Simulation summary

Within r2SCAN with HSE06 band edges, iron replacing lanthanum in hexagonal lanthanum sesquioxide (P-3m1, no. 164) (remark: further charges may be stable) is found to have a transition level above valence band (0/-1) of 3.32 eV, a transition level below conduction band (0/-1) of 1.97 eV, a transition level above valence band (-1/-2) of 4.36 eV, a transition level below conduction band (-1/-2) of 0.92 eV, a transition level above valence band (-2/-3) of 4.96 eV and a transition level below conduction band (-2/-3) of 0.33 eV.
An oxygen monovacancy in Bi6SeO12 (R-3, no. 148) (site 18f at 0.04 0.16 0.89) was studied in r2SCAN with HSE06 band edges (remark: further charges may be stable), where its transition level above valence band (+2/0) equals 1.17 eV and its transition level below conduction band (+2/0) equals 1.86 eV.
Within HSE06, P on N's site in LiN3 (C2/m) (site 2d at 0 0.5 0.5) is found to have a transition level above valence band (+1/0) of 0.63 eV, a transition level below conduction band (+1/0) of 4.39 eV, a transition level above valence band (0/-1) of 2.83 eV, a transition level below conduction band (0/-1) of 2.19 eV, a transition level above valence band (-1/-2) of 4.40 eV and a transition level below conduction band (-1/-2) of 0.62 eV.
Within r2SCAN+rVV10 with HSE06 band edges, interstitial K in K3BAs2 (C2/c) is found to have a transition level above valence band (+1/0) of 1.97 eV and a transition level below conduction band (+1/0) of 0.14 eV.
Cl on O's site in TaOI2 (C2/m) was studied in HSE06, where its transition level above valence band (+1/0) equals 1.42 eV and its transition level below conduction band (+1/0) equals 0.26 eV.
The vacancy–germanium complex (V_N–Ge_Al) in aluminium nitride was studied in PBE0, where its transition level above valence band (+3/+2) equals 0.39 eV, its transition level above valence band (+2/+1) equals 3.38 eV, its transition level above valence band (+1/0) equals 3.79 eV and its transition level above valence band (0/-2) equals 5.10 eV.
Antimony replacing tellurium in AuAlTe2 (Ibam, no. 72) was studied in r2SCAN+rVV10 with HSE06 band edges, where its transition level above valence band (+1/0) equals 0.14 eV, its transition level below conduction band (+1/0) equals 1.27 eV, its transition level above valence band (0/-1) equals 0.25 eV and its transition level below conduction band (0/-1) equals 1.15 eV.
O on N's site in β-SrCN2 (R-3m) was studied in DD-RSH-CAM, where its transition level above valence band (+1/0) equals 4.32 eV, its transition level below conduction band (+1/0) equals 1.66 eV, its transition level above valence band (0/-1) equals 4.55 eV and its transition level below conduction band (0/-1) equals 1.43 eV.
Within r2SCAN+rVV10 with HSE06 band edges, aluminum replacing magnesium in SrCaMgSbAs (Cmc21, no. 36) is found to have a transition level above valence band (+1/0) of 1.54 eV and a transition level below conduction band (+1/0) of 0.02 eV.
Within r2SCAN+rVV10 with HSE06 band edges, yttrium replacing cadmium in AgCdInSe3 (Cm, no. 8) is found to have a transition level above valence band (+1/0) of 0.73 eV and a transition level below conduction band (+1/0) of 0.01 eV.
Iron replacing hafnium in Hf3ZrO8 (P1, no. 1) (site 1a at 0.53 0.5 0.94) was studied in r2SCAN with HSE06 band edges, where its transition level above valence band (-2/-3) equals 5.30 eV, its transition level below conduction band (-2/-3) equals 0.48 eV, its transition level above valence band (-3/-4) equals 5.48 eV and its transition level below conduction band (-3/-4) equals 0.30 eV.
Within HSE06, cobalt replacing silicon in barium metasilicate (R-3m, no. 166) (site 6c at 0 0 0.38) is found to have a transition level above valence band (0/-1) of 0.42 eV, a transition level below conduction band (0/-1) of 4.89 eV, a transition level above valence band (-1/-2) of 1.89 eV, a transition level below conduction band (-1/-2) of 3.42 eV, a transition level above valence band (-2/-3) of 4.77 eV and a transition level below conduction band (-2/-3) of 0.54 eV.
Within r2SCAN with HSE06 band edges, C on P's site in MgSiAsP (Cc) is found to have a transition level above valence band (0/-1) of 0.05 eV and a transition level below conduction band (0/-1) of 1.82 eV.
Within HSE06, Cl on O's site in La4Bi2O9 (P1) (site 1a at 0.17 0.6 0.58) is found to have a transition level above valence band (+1/-1) of 2.42 eV and a transition level below conduction band (+1/-1) of 1.18 eV.
Magnesium replacing indium in CuAu-ordered copper indium disulfide was studied in r2SCAN with HSE06 band edges, where its transition level above valence band (0/-1) equals 0.06 eV and its transition level below conduction band (0/-1) equals 1.06 eV.
A phosphorus monovacancy in BaGe2P2 (P42mc, no. 105) was studied in DD-RSH-CAM, where its transition level above valence band (+1/0) equals 0.60 eV, its transition level below conduction band (+1/0) equals 0.63 eV, its transition level above valence band (0/-1) equals 0.73 eV and its transition level below conduction band (0/-1) equals 0.50 eV.
Within PBE0, interstitial O in HfO2 (Pca21) (remark: the host may rearrange around O_i(+2)) is found to have a transition level above valence band (+2/0) of 1.32 eV.
Nitrogen replacing oxygen in alpha-divanadium pentoxide (site 4e at 0.25 0.57 1.0) was studied in HSE06, where its transition level above valence band (+3/+2) equals 1.80 eV and its transition level below conduction band (+3/+2) equals 1.46 eV.
Within HSE06, a silicon monovacancy in carborundum (P3m1, no. 156) (site 1b at 1/3 2/3 0.2) is found to have a transition level above valence band (+2/+1) of 1.31 eV, a transition level below conduction band (+2/+1) of 1.32 eV, a transition level above valence band (-1/-2) of 2.41 eV and a transition level below conduction band (-1/-2) of 0.22 eV.
Be on Al's site next to a vacancy of As in zinc-blende AlAs (F-43m) was studied in r2SCAN, where its transition level above valence band (+2/0) equals 0.41 eV and its transition level above valence band (0/-1) equals 1.50 eV.
Within r2SCAN with HSE06 band edges, a calcium monovacancy in SrCa3Ge2 (Pmc21, no. 26) (site 2b at 0.5 0.18 0.67) (remark: further charges may be stable) is found to have a transition level above valence band (+2/-1) of 0.04 eV, a transition level below conduction band (+2/-1) of 0.78 eV, a transition level above valence band (-1/-2) of 0.04 eV and a transition level below conduction band (-1/-2) of 0.78 eV.
A lanthanum monovacancy in orthorhombic perovskite lanthanum indium oxide was studied in HSE06, where its transition level above valence band (+1/-3) equals 1.35 eV and its transition level below conduction band (+1/-3) equals 2.95 eV.
Fluorine replacing tellurium in AgCd2AlTe4 (I-42m, no. 121) was studied in HSE06, where its transition level above valence band (+1/-1) equals 1.24 eV and its transition level below conduction band (+1/-1) equals 0.58 eV.
O on F's site in PtF4 (Fdd2) (site 16b at 0.12 0.09 0.26) was studied in HSE06, where its transition level above valence band (0/-1) equals 2.62 eV and its transition level below conduction band (0/-1) equals 0.81 eV.